Computed values

r2SCAN+rVV10 gives α-Cs3Sb2Cl9 (P-3m1, #164) a magnetic moment of 0.00 Bohr magnetons per atom.